[rev-vdW-DF2] solid Rh2(C8H10F3N2)4 (C8H10F3N2 has SMILES CC(C)(C)c1cc(C(F)(F)F)[n-]n1), molecular crystal, space group I41/a, 2 formula units per primitive cell, an ordered model of a disordered crystal: d_avg(Rh–N) = 2.048 Å, mean bridged Rh-Rh distance = 2.319 Å, closest intermolecular F···H contact = 2.39 Å, closest intermolecular F···C contact = 3.14 Å, closest intermolecular C···H contact = 2.98 Å